crystal; space group; functional; result
C14H14N8NiO2; P21/c; r2SCAN+rVV10; "in-plane electron mass 9.9 m₀; electron density-of-states effective mass 6.5 m₀; effective density of states in the conduction band at 300 K 4.2e+20 cm^-3; spacing of the two lowest conduction bands in the spin channel of the CBM 0.00 eV; spin splitting between the conduction band edges 0.02 eV; mh* 3.3 m₀"
zinc titanium tin oxide (ZnTi2Sn2O7); C2/c; r2SCAN+rVV10; "in-plane electron mass 1.0 m₀; electron density-of-states effective mass 1.0 m₀; effective density of states in the conduction band at 300 K 2.5e+19 cm^-3; energy distance from the lowest conduction band to the next 0.30 eV; mh* 1.6 m₀; in-plane hole effective mass 1.4 m₀"
tantalum bromide (Ta3Br7); Cmce; r2SCAN+rVV10; "in-plane electron mass 7.4 m₀; electron density-of-states effective mass 9.2 m₀; effective density of states in the conduction band at 300 K 7e+20 cm^-3; energy distance from the lowest conduction band to the next 0.00 eV; mh* 9.5 m₀; in-plane hole effective mass 11 m₀"
strontium magnesium bromide (SrMgBr4); P2/m; r2SCAN+rVV10; "in-plane electron mass 0.35 m₀; electron density-of-states effective mass 0.39 m₀; effective density of states in the conduction band at 300 K 6.1e+18 cm^-3; energy distance from the lowest conduction band to the next 0.89 eV; mh* 1.3 m₀; in-plane hole effective mass 3.5 m₀"